First-principles data

| crystal | space group | case | theory | remark | result |
|---|---|---|---|---|---|
| Cd2Pb2BiAs3 | C2 | on the lattice of Cd2Sn2BiAs3 | PBEsol | - | density of states within about 0.2 eV of the Fermi energy 0.106 states/eV per atom |
| hexagonal delafossite YCuO2 | - | -1% biaxial strain in the (0001) plane | PBEsol | - | mean atomic volume 14.8 Å³/atom |
| Cs2MgPbSe3S | Cm | - | SevenNet-l3i5 (machine-learned potential) | - | formation energy per atom -0.87 eV atom⁻¹ |
| MgZn2F6 | P-31m | at 4 GPa | r²SCAN | - | unit cell dimension a 5.054 angstrom; cell length c 4.353 angstrom; mass per unit volume 4.640 g/cm^3; average nearest-neighbour interatomic distance 1.993 angstrom; min. F–1NN distance 1.988 angstrom; longest center-to-vertex distance in the F coordination polyhedron 2.012 angstrom |
| YLuGe2O7 | C2 | - | r²SCAN | doubtful: the cells may differ in a second way, such as a distortion that only some of them made, so their differences needn't come from the stated change | Γ-point frequency of the computational cell's topmost phonon branch 943.4 cm-1 |
| GeSnS2Se2 | Pm | on the lattice of HfSnS2Se2 | LDA | - | computed band gap E_g 0.32 eV |
| Ga3AlNAs3 | Pm | +1% biaxial strain in the (001) plane | GFN1-xTB (tight binding) | without LO-TO splitting | highest Γ-point phonon frequency 365 cm-1 |
| BaY3 | P4/mmm | - | r²SCAN | - | mass per unit volume 4.356 g/cm^3; average nearest-neighbour interatomic distance 3.601 angstrom; unit cell dimension a 3.721 angstrom; cell length c 11.12 angstrom; ⟨d_NN⟩ (Y site, 12-fold coordination) 3.737 angstrom |
| Al3P2As | P3m1 | +0.75% biaxial strain in the (0001) plane | ωB97X | - | computed band gap E_g 6.55 eV |
| YTi2Ge2 | I4/mmm | - | PET-OMat-S (machine-learned potential) | - | mean atomic volume 19.3 Å³/atom |
| CoNiTe2O2 | P4mm | +2.4% biaxial strain in the (001) plane, other dimensions held | TASK | - | density of states within about 0.2 eV of the Fermi energy 0.563 states/eV per atom; spin polarisation near the Fermi level -13.94 %; largest local spin magnetic moment μ_spin 2.567 μ_B |
| Ni4SnSiO8 | F-43m | at 8 GPa | DD-r2SCANH | - | magnetic moment per atom 0.57 Bohr magnetons per atom |
| ZnIn2 | Cmmm | on the lattice of MgIn2 | rev-vdW-DF2 | - | density of states within about 0.2 eV of the Fermi energy 0.435 states/eV per atom |
| MgLaCuP2 | P3m1 | -2.4% biaxial strain in the (11-20) plane, other dimensions held | r²SCAN | - | average nearest-neighbour interatomic distance 2.530 angstrom; min. Cu–1NN distance 2.436 angstrom; longest center-to-vertex distance in the Cu coordination polyhedron 2.532 angstrom |
| HfMoZn4 | F-43m | - | r²SCAN | - | mass per unit volume 10.07 g/cm^3; average nearest-neighbour interatomic distance 2.635 angstrom; unit cell dimension a 7.071 angstrom; ⟨d_NN⟩ (Hf site, 16-fold coordination) 2.965 angstrom |
| Ge6STe5 | P-3m1 | - | MACE-MPA-0 (machine-learned potential) | - | mean atomic volume 25.9 Å³/atom |